Calculated properties

L12 TiZn3 was studied in DFT (PBEsol), where its N(E) within ~0.2 eV of EF equals 0.776 states/eV per atom and its average vF equals 3.580 10⁵ m/s.
Mn2SeTe (P4/mmm) was studied in DFT (PBEsol) (remark: not the ground state), where its N(E) within ~0.2 eV of EF equals 0.570 states/eV per atom, its average vF equals 4.697 10⁵ m/s, its spin polarisation of the electronic states near the Fermi level equals -15.95 % and its largest local magnetic moment (spin contribution) equals 4.108 μ_B.
Within RPBE, CdHgSTe (P4/mmm, no. 123) (at 4.5 GPa) is found to have a N(E) within ~0.2 eV of EF of 0.260 states/eV per atom and an average vF of 6.852 10⁵ m/s.
Within DFT (PBE), CrN (P-6m2) (+2.4% biaxial strain in the (11-20) plane) is found to have a N(E) within ~0.2 eV of EF of 0.725 states/eV per atom, an average vF of 3.231 10⁵ m/s, a strain energy per atom of 23.10 meV atom⁻¹ and a mean biaxial stress (tension positive) of 19.19 GPa.
NiCu3 (R-3m, no. 166) (-1% biaxial strain in the (0001) plane) was studied in DFT (LDA), where its N(E) within ~0.2 eV of EF equals 0.524 states/eV per atom, its average vF equals 5.383 10⁵ m/s, its strain energy per atom equals 2.772 meV atom⁻¹ and its mean biaxial stress (tension positive) equals -4.588 GPa.
Within DFT (PBE), TiNbCN (R3m, no. 160) is found to have a N(E) within ~0.2 eV of EF of 0.353 states/eV per atom and an average vF of 6.144 10⁵ m/s.
Within DFT (PBEsol), Ni2PCl (P3m1) (on the lattice of Mn2PCl) is found to have a N(E) within ~0.2 eV of EF of 1.058 states/eV per atom, an average vF of 1.249 10⁵ m/s, a spin polarisation of the electronic states near the Fermi level of -58.54 % and a largest local magnetic moment (spin contribution) of 0.700 μ_B.
TaWS2Te2 (P-6m2, no. 187) was studied in optB86b-vdW, where its N(E) within ~0.2 eV of EF equals 0.616 states/eV per atom.
Nb2Mo4IrPt (Pm, no. 6) (+1.6% uniaxial strain along [010]) was studied in DFT (PBEsol), where its N(E) within ~0.2 eV of EF equals 1.137 states/eV per atom.
Within DFT (LDA), La2Mn3AuSi4 (P-4m2) (remark: doubtful) is found to have a N(E) within ~0.2 eV of EF of 0.918 states/eV per atom.
PdNiAuZn (F-43m, no. 216) was studied in DFT (r2SCAN) (remark: doubtful), where its N(E) within ~0.2 eV of EF equals 0.522 states/eV per atom.
Within DFT (r2SCAN), Li2RhIn (F-43m, no. 216) (on the lattice of Li2AgIn) is found to have a N(E) within ~0.2 eV of EF of 0.388 states/eV per atom and an average vF of 7.110 10⁵ m/s.